First-principles data

MACE-MPA-0 (machine-learned potential) gives a neutral vacant Mg site (next to 3 S and 1 Se) in Cd3Mg2SSe4 [Cm] (30-atom cell, from the pure elements) a formation energy of 3.9 eV.
PBEsol gives orthorhombic BaS3V a net magnetic moment of 0.1 μB/atom.
PBEsol predicts that the (311) antifluorite Ca2Sn surface (11.3 Å film) has a surface energy of 1.0 J/m2.
r2SCAN predicts that a neutral vacant H site (2-fold site) in BaCa2H14Ti2 [I4/mmm] (38-atom cell) has a net spin moment of the cell of 1 μB and a largest spin moment on one atom of 0.475 μB.
HISS+SOC predicts that the (101) surface of Cs2TeCl4I2 [I4/mmm] (18.8 Å film) has an ionization energy of 6.3 eV.
PET-OMat-S+D3(BJ) (machine-learned potential) gives the (010) surface of GaAlS2Se [Cm] (7.5 Å film) a surface energy of 0.5 J/m2.
r2SCAN gives Ca2CdSb2 [Pnma] a calculated band gap of 0.7 eV.
LDA gives a neutral Cl vacancy (next to 2 Li and 1 Tl) in LiTlCl4 [C2/m] (36-atom cell) (remark: doubtful) a net spin moment of the cell of 0.478 μB and a largest spin moment on one atom of 0.164 μB.
LDA gives AlMg5Sc6 [Cmmm] a density of states within about 0.4 eV of the Fermi level of 1.025 states/eV per atom.
GAM gives Zr5Si4 [P63/mcm] a density of states within about 0.4 eV of the Fermi level of 0.517 states/eV per atom.
HSE06 predicts that Co substituting for Fe (site 4 of 5) in Fe7Pt3Ni2 [P2/m] (1 in 14) (remark: doubtful: the cells may be in different spin or electronic states, so their differences needn't come from the stated change) has a substitution energy of -0.2 eV.
PBEsol predicts that ClF2NaSn [P2_1/m] has a bulk modulus of 25 GPa.